Computed values

K$_{2}$PdS$_{2}$ in Immm | r2SCAN + SOC | valence spin splitting 0.00 meV | valence spin splitting coefficient α 0.00 eV Å | conduction spin splitting 0.00 meV | conduction spin splitting coefficient α 0.00 eV Å
Ca2AsBr in C2/c | r2SCAN + SOC | valence spin splitting 0.00 meV | valence spin splitting coefficient α 0.00 eV Å | conduction spin splitting 0.00 meV | conduction spin splitting coefficient α 0.00 eV Å
C$_{11}$H$_{14}$O$_{5}$ in P2$_{1}$ | r2SCAN + SOC | valence spin splitting 0.00 meV | conduction spin splitting 0.00 meV
C16H8F4N2S2 in P21/c | r2SCAN + SOC | valence spin splitting 0.00 meV | valence spin splitting coefficient α 0.00 eV Å | conduction spin splitting 0.00 meV | conduction spin splitting coefficient α 0.00 eV Å
NaPbInF$_{6}$ in P4$_{2}$nm | r2SCAN + SOC | valence spin splitting 3 meV | conduction spin splitting 120 meV | conduction spin splitting coefficient α 0.56 eV Å
Na$_{5}$Ca$_{2}$Al(PO$_{4}$)$_{4}$ in Cc | r2SCAN + SOC | valence spin splitting 0.00 meV | conduction spin splitting 0.00 meV
SrB$_{2}$H$_{6}$ in R3m | r2SCAN + SOC | valence spin splitting 0.00 meV | conduction spin splitting 25 meV
C11H14OS in P-1 | r2SCAN + SOC | valence spin splitting 0.00 meV | valence spin splitting coefficient α 0.00 eV Å | conduction spin splitting 0.00 meV | conduction spin splitting coefficient α 0.00 eV Å
C6H4Ag2N4 in P21/c | r2SCAN + SOC | valence spin splitting 0.00 meV | valence spin splitting coefficient α 0.00 eV Å | conduction spin splitting 0.00 meV | conduction spin splitting coefficient α 0.00 eV Å
BiTeO4 in C2 | r2SCAN + SOC | valence spin splitting 6 meV | valence spin splitting coefficient α 0.21 eV Å | conduction spin splitting 0.00 meV | conduction spin splitting coefficient α 0.13 eV Å
Ba4GeSi in R-3m | r2SCAN + SOC | valence spin splitting 0.00 meV | valence spin splitting coefficient α 0.00 eV Å | conduction spin splitting 0.00 meV | conduction spin splitting coefficient α 0.00 eV Å
La$_{2}$GeB$_{2}$O$_{8}$ in Pbcn | r2SCAN + SOC | valence spin splitting 0.00 meV | valence spin splitting coefficient α 0.00 eV Å | conduction spin splitting 0.00 meV | conduction spin splitting coefficient α 0.00 eV Å
K$_{2}$Co$_{2}$PtO$_{6}$ in C2/m | r2SCAN + SOC | valence spin splitting 0.00 meV | valence spin splitting coefficient α 0.00 eV Å | conduction spin splitting 0.00 meV | conduction spin splitting coefficient α 0.00 eV Å
BaZrSiO$_{5}$ in C2/c | r2SCAN + SOC | valence spin splitting 0.00 meV | valence spin splitting coefficient α 0.00 eV Å | conduction spin splitting 0.00 meV | conduction spin splitting coefficient α 0.00 eV Å
Ag$_{7}$Nb(SO$_{4}$)$_{6}$ in R$\bar{3}$ | r2SCAN + SOC | valence spin splitting 0.00 meV | valence spin splitting coefficient α 0.00 eV Å | conduction spin splitting 0.00 meV | conduction spin splitting coefficient α 0.00 eV Å
C$_{14}$H$_{13}$NO$_{6}$Zn in P$\bar{1}$ | r2SCAN + SOC | valence spin splitting 0.00 meV | valence spin splitting coefficient α 0.00 eV Å | conduction spin splitting 0.00 meV | conduction spin splitting coefficient α 0.00 eV Å
strontium scandate in Cmcm | r2SCAN + SOC | valence spin splitting 0.00 meV | valence spin splitting coefficient α 0.00 eV Å | conduction spin splitting 0.00 meV | conduction spin splitting coefficient α 0.00 eV Å
LiAgCu$_{2}$Br$_{4}$ in I$\bar{4}$2m | r2SCAN + SOC | valence spin splitting 5 meV | valence spin splitting coefficient α 0.14 eV Å | conduction spin splitting 0.00 meV
LiAgTc$_{2}$O$_{8}$ in P$\bar{3}$m1 | r2SCAN + SOC | valence spin splitting 0.00 meV | valence spin splitting coefficient α 0.00 eV Å | conduction spin splitting 0.00 meV | conduction spin splitting coefficient α 0.00 eV Å
(NO$_{2}$)PF$_{6}$ in Cmmm | r2SCAN + SOC | valence spin splitting 0.00 meV | valence spin splitting coefficient α 0.00 eV Å | conduction spin splitting 0.00 meV | conduction spin splitting coefficient α 0.00 eV Å
Bi4(P2Se6)3 in P-1 | r2SCAN + SOC | valence spin splitting 0.00 meV | valence spin splitting coefficient α 0.00 eV Å | conduction spin splitting 0.00 meV | conduction spin splitting coefficient α 0.00 eV Å
RbAuI$_{2}$Br in C2/m | r2SCAN + SOC | valence spin splitting 0.00 meV | valence spin splitting coefficient α 0.00 eV Å | conduction spin splitting 0.00 meV | conduction spin splitting coefficient α 0.00 eV Å
LaNbPt$_{2}$Sn$_{2}$ in Pmn2$_{1}$ | r2SCAN + SOC | valence spin splitting 160 meV | conduction spin splitting 7 meV
Cs2CaHgCl6 in Fm-3m | r2SCAN + SOC | valence spin splitting 0.00 meV | valence spin splitting coefficient α 0.00 eV Å | conduction spin splitting 0.00 meV | conduction spin splitting coefficient α 0.00 eV Å
Hg$_{3}$HfSe$_{2}$Cl$_{6}$ in P$\bar{3}$m1 | r2SCAN + SOC | valence spin splitting 0.00 meV | valence spin splitting coefficient α 0.00 eV Å | conduction spin splitting 0.00 meV | conduction spin splitting coefficient α 0.00 eV Å
Ba$_{5}$Si$_{2}$N$_{6}$ in P2$_{1}$2$_{1}$2$_{1}$ | r2SCAN + SOC | valence spin splitting 12 meV | conduction spin splitting 0.00 meV
Ca$_{2}$PaP$_{3}$ in C2/m | r2SCAN + SOC | valence spin splitting 0.00 meV | valence spin splitting coefficient α 0.00 eV Å | conduction spin splitting 0.00 meV | conduction spin splitting coefficient α 0.00 eV Å
C$_{12}$H$_{9}$CoO$_{4}$ in C2/c | r2SCAN + SOC | valence spin splitting 0.00 meV | valence spin splitting coefficient α 0.00 eV Å | conduction spin splitting 0.00 meV | conduction spin splitting coefficient α 0.00 eV Å
K4GaBr7 in C2 | r2SCAN + SOC | valence spin splitting 8 meV | valence spin splitting coefficient α 0.07 eV Å | conduction spin splitting 0.00 meV
ZrTiPt$_{2}$Sn$_{2}$ in Pm | r2SCAN + SOC | valence spin splitting 0.00 meV | conduction spin splitting 9 meV | conduction spin splitting coefficient α 0.18 eV Å
Ba2TeCl2 in P-3m1 | r2SCAN + SOC | valence spin splitting 0.00 meV | valence spin splitting coefficient α 0.00 eV Å | conduction spin splitting 0.00 meV | conduction spin splitting coefficient α 0.00 eV Å
ZrGeTe3Se in Cmc21 | r2SCAN + SOC | valence spin splitting 29 meV | valence spin splitting coefficient α 0.48 eV Å | conduction spin splitting 0.00 meV